PtNiGeSi (P4mm), (110) slab, film 9.5 angstroms in thickness; PBE; average nearest-neighbour interatomic distance: 2.423 Å; slab thickness between the outermost nuclei: 7.371 Å; minimum distance between any two atoms: 2.357 Å
TiSn2Se6 (C2/m), sheet, 2 layers; LDA; WF: 5.82 eV
Ga<sub>6</sub>TeSe<sub>3</sub>S<sub>2</sub> (Cm); PBE+D3(BJ); calculated bandgap: 0.89 eV
orthorhombic tridymite (SiO2) (C2221), (110) surface, 13.2 Å film; r2SCAN; ionisation energy: 6.78 eV; vs observed: SiO2 (amorphous): ionisation energy 9.4 eV
BiSbS<sub>2</sub>I<sub>2</sub> (Pmc2<sub>1</sub>); PBE+D3(BJ); unit-cell edge length a: 4.105 Å; cell parameter along the b axis: 10.16 Å; c-axis lattice parameter: 8.441 Å
Mg<sub>2</sub>CdZnO<sub>4</sub> (Cm), (010) slab, film 8.4 angstroms in thickness; PBE; surface energy: 0.96 J/m^2
Al<sub>2</sub>PAs (R3m), (11-20) slab, film 5.9 angstroms in thickness; LDA; ionisation energy: 5.63 eV
In2GaP2Sb (P3m1), neutral In vacancy (next to 1 P and 3 Sb), 24-atom cell, from the pure elements; PBEsol; E<sub>f</sub>: 1.04 eV
BiSbSeTe<sub>2</sub>, neutral point defect Sb<sub>Bi</sub> in a sheet, simulation box of 35 atoms; PBEsol (remark: doubtful); ionisation energy: 4.35 eV
SnHfO3 (R-3); r2SCAN+rVV10; heat of formation: -2.85 eV per atom
ilmenite sodium metaantimonate (R-3); RPBE; heat of formation: -1.46 eV per atom
Sb4S3Te3, sheet; r2SCAN (remark: doubtful); electron affinity χ: 4.14 eV
In3GaBi4 (I-42m); optB88-vdW; calculated bandgap: 0.00 eV
ζ-Nb<sub>4</sub>C<sub>3</sub>, (11-20) slab, film 6.2 angstroms in thickness; PET-OMAD-S (machine-learned potential) (remark: doubtful: the cell isn't fully relaxed); surface energy: 3.16 J/m^2
cubic aluminium arsenide, neutral point defect V<sub>Al</sub>, simulation box of 54 atoms; PBE+D3 (remark: doubtful: the moment doesn't fit the electron count, so bands are partly filled on this k-mesh); total spin magnetic moment of the cell: 1.249 μ_B; maximum atom-resolved spin moment: 0.094 μ_B
Si<sub>7</sub>Ge (P-43m); PBEsol; K<sub>0</sub>: 90 GPa